* loss of the acetylacetonate ligand from Al(acac)Cl₂* giving AlCl₂* + acac* on Al-terminated Ni₂Al₃(101̄1), acac: acetylacetonate: rev-vdW-DF2 (remark: DFT didn't follow the whole path) Al-O separation at the saddle point for the dissociating bond 3.36 Å, imaginary frequency of the transition state (magnitude, rigid slab) 25 cm^-1, net adsorbate charge at the transition state from Bader analysis -2.95 e, ZPVE correction to the forward barrier height -0.04 eV
* reaction AlH(dmap)* → AlH* + dmap* on Al/Cu-terminated η2-CuAl(001) (axes b < c < a), dmap: 1-dimethylamino-2-propoxide: rev-vdW-DF2 Al-O separation at the saddle point for the dissociating bond 2.59 Å, imaginary frequency of the transition state (magnitude, rigid slab) 68 cm^-1, net adsorbate charge at the transition state from Bader analysis -1.00 e, ZPVE correction to the forward barrier height -0.06 eV
* reaction Al(CH3CH(CH2)CH3)(acac)* → Al(CH3CH(CH2)CH3)* + acac* on Al/Cu-terminated θ-CuAl2(101), acac: acetylacetonate: rev-vdW-DF2 Al-O separation at the saddle point for the dissociating bond 2.71 Å, imaginary frequency of the transition state (magnitude, rigid slab) 64 cm^-1, net adsorbate charge at the transition state from Bader analysis -0.56 e, ZPVE correction to the forward barrier height -0.03 eV